When La4Te3 [I-43d] is calculated with r2SCAN+rVV10, the mean Bader charge (La) is 1.17 e and the mean Bader charge (Te) is -1.56 e.

When Ba3Au4Sb4 [C2/m] is calculated with r2SCAN+rVV10, the interband ε2 (0.5 eV) is 21, the interband ε2 (0.75 eV) is 15, the interband ε2 (1 eV) is 19, the interband ε2 (1.25 eV) is 19, the interband ε2 (1.5 eV) is 21 and the interband ε2 (2 eV) is 16.

When triclinic KTi2Br8 [#2] is calculated with r2SCAN+U+rVV10, the Curie Weiss temperature is 0.048 K.

We ran r²SCAN on 119Sn Mössbauer spectroscopy of orthorhombic Ag5Sn3 [#63] and found that its mean isomer shift against CaSnO3 or SnO2 is 2.55 mm/s.

When orthorhombic Ba2Y2CuPtO8 [#62] is calculated with r2SCAN+U, the energy above hull is 0.0 meV/atom, the density is 7.18 g/cm³ and the formation energy with spin-orbit coupling is -2.645 eV/atom.

When Cs3CeSc2Te6 [C2/m] is calculated with r2SCAN+rVV10, the volume is 38 Å³ per atom.

When triclinic C28H30MnN6O8S2 [#2] is calculated with r2SCAN+rVV10, the magnetisation is 0.077 T.

We ran r²SCAN on orthorhombic NaLa(CO3)2 [#26] and found that its hole mass (along a) is 1.7 m_e, its hole mass (along b) is 8.3 m_e and its hole mass (along c) is 11 m_e.

When tetragonal CaCu9Sn2 [#127] is calculated with r²SCAN, the formation energy is -0.1 eV per atom.

When monoclinic Na2TiOS2 [#14] is calculated with r²SCAN, the formation energy is -1.9 eV per atom.

We ran r2SCAN+rVV10 shifted to the HSE06 gap on trigonal YAgCdCl6 [#163] and found that its refractive index at 589 nm (across c) is 1.89 and its refractive index at 589 nm (along c) is 1.87.

We ran r²SCAN on monoclinic HfTi5N4 [#12] and found that its plasma frequency is 3.14 eV, its rms Fermi velocity is 2.94 ×10⁵ m/s, its resistivity times mean free path is 15.4 ×10⁻¹⁶ Ω m², its lowest plasma frequency is 2.52 eV, its highest plasma frequency is 3.61 eV and its resistivity times mean free path along best axis is 11.5 ×10⁻¹⁶ Ω m².